Simulation summary

Task: estimate the r2SCAN+U result for Bi12FeO20 in I222, orthorhombic.
Answer: formation energy per atom -1.37 eV/atom

Q: What does r2SCAN+rVV10 give for BiBr6Ce in C2/m, monoclinic?
A: The formation energy per atom is -1.43 eV/atom.

Q: What does r2SCAN give for Ca5Cu2Sn in I4/mcm, tetragonal?
A: The formation energy per atom is -0.33 eV/atom.

Q: What does r2SCAN+rVV10 give for Er2Rb3S6Tb in C2/m, monoclinic?
A: The formation energy per atom is -2.18 eV/atom.